{"compound": "monoclinic Pb3CdSe4 (lead cadmium selenide)", "space_group": "C2/m, no. 12", "method": "DFT (PBEsol)", "remark": "doubtful", "average ε∞": 19.38, "directionally averaged long-wavelength refractive index": 4.402}
{"compound": "Ca2PtH4", "space_group": "I4/mmm", "method": "DFT (PBEsol)", "elastic stiffness c33 [GPa]": 121.6, "elastic stiffness c44 [GPa]": 36.15, "Poisson's ratio (Hill)": 0.233, "vL (polycrystal) [km/s]": 4.410, "polycrystalline transverse sound velocity [km/s]": 2.601, "Debye temperature derived from elastic moduli [K]": 378.0}
{"compound": "L12 Pt3In", "space_group": "Pm-3m, no. 221", "system": "+0.8% (111) biaxial strain", "method": "r2SCAN meta-GGA", "computed E_gap [eV]": 0.0, "experimental value": "unstrained Pt3In (Cu3Au type, Pm-3m): band gap = 0 eV (a metal, no gap)"}
{"compound": "NbW4TiC6", "space_group": "P-6m2", "method": "HSE06 hybrid DFT", "remark": "doubtful: it includes the strain energy of another functional's geometry", "ΔHf [eV atom⁻¹]": -0.2}
{"compound": "orthorhombic FeF4 (iron fluoride)", "space_group": "Cmmm, no. 65", "method": "HSE06 hybrid DFT", "remark": "not the ground state", "largest atomic spin magnetic moment [μ_B]": 3.333}
{"compound": "monoclinic K2PbZrTe4 (potassium lead zirconium telluride)", "space_group": "P2/m, no. 10", "method": "r2SCAN meta-GGA", "lowest zone-center optical phonon frequency (negative if imaginary) [cm-1]": 39.06}
{"compound": "tetragonal Co-Pt-Al compound Co4PtAl5", "space_group": "P4/mmm, no. 123", "method": "HSE06 hybrid DFT", "average volume per atom [A^3/atom]": 12}
{"compound": "Na2NiBr5", "space_group": "I4mm", "method": "PBEsol+SOC", "net spin moment [Bohr magnetons per atom]": 0.1}
{"compound": "rhombohedral AlFBrI", "space_group": "R3m, no. 160", "method": "rVV10", "computed minimum direct band gap [eV]": 0.762}
{"compound": "SiBr2Cl", "space_group": "C2/m", "system": "at 0.5 GPa", "method": "DD-r2SCANH", "computed minimum direct band gap [eV]": 7.155}
{"compound": "monoclinic ordered Cs0.5K1.5AgSb", "space_group": "Pm, no. 6", "method": "DFT (PBEsol)", "remark": "doubtful", "static dielectric constant": 12}
{"compound": "wurtzite CdS", "system": "+3% strain along the [0001] axis, no transverse cell relaxation", "method": "HLE16", "computed minimum direct band gap [eV]": 2.472, "experimental value": "unstrained CdS (wurtzite, P63mc): band gap = 2.5 eV"}
{"compound": "monoclinic Pd-Au-Sn compound Pd3Au2Sn", "space_group": "P2/m, no. 10", "method": "r2SCAN+SOC", "N(E) within ~0.4 eV of EF [states/eV per atom]": 0.311}
{"compound": "KNbSe2", "space_group": "P63/mmc", "method": "r2SCAN meta-GGA", "remark": "without LO-TO splitting", "highest optical phonon frequency at Γ [cm-1]": 304}
{"compound": "orthorhombic MgPbTi2O6 (magnesium lead titanium oxide)", "space_group": "Pmm2, no. 25", "method": "DFT (PBEsol)", "average volume per atom [A^3/atom]": 13}
{"compound": "trigonal HgAlSBr", "space_group": "P3m1, no. 156", "method": "HSE06 hybrid DFT", "computed E_gap [eV]": 1.9}
{"compound": "tetragonal Ti6In2O (titanium indium oxide)", "space_group": "P4/mmm, no. 123", "method": "r2SCAN meta-GGA", "N(E) within ~0.2 eV of EF [states/eV per atom]": 1.107}
{"compound": "rhombohedral ordered Ga0.5Al0.5P0.75Sb0.25", "space_group": "R3m, no. 160", "method": "r2SCAN meta-GGA", "lowest zone-center optical phonon frequency (negative if imaginary) [cm-1]": 54.37, "orientation-averaged phonon thermal conductivity at 300 K [W/(m·K)]": 23.21, "κL perpendicular to c at 300 K [W/(m·K)]": 27.41, "isotropic average of the lattice thermal conductivity tensor at 300 K in the absence of isotopic disorder [W/(m·K)]": 23.83}
{"compound": "rhombohedral PbHg2ZnS4 (lead mercury zinc sulfide)", "space_group": "R3m, no. 160", "method": "HSE06 hybrid DFT", "computed E_gap [eV]": 1.3}
{"compound": "orthorhombic ordered Hf0.5Ti0.5WO4", "space_group": "Cmmm, no. 65", "system": "fixed HfZr2TiO8 cell", "method": "HSE06 hybrid DFT", "computed E_gap [eV]": 0.0}
{"compound": "stannite Cu2CdGeTe4", "system": "at 0.5 gigapascals", "method": "DFT (PBEsol)", "lowest zone-center optical phonon frequency (negative if imaginary) [cm-1]": 40.17}
{"compound": "SnGeS4", "space_group": "I-4", "method": "sX-LDA", "remark": "doubtful: it relaxed to a cell whose proportions differ from the given one's by over 8%", "average volume per atom [A^3/atom]": 25}
{"compound": "rhombohedral CsRbK2ZnAs2", "space_group": "R3m, no. 160", "method": "TPSS", "remark": "doubtful: it includes the strain energy of another functional's geometry", "ΔHf [eV atom⁻¹]": -0.4}
{"compound": "Sc2Te3", "space_group": "R-3", "method": "DFT (PBEsol)", "lowest zone-center optical phonon frequency (negative if imaginary) [cm-1]": 72.37}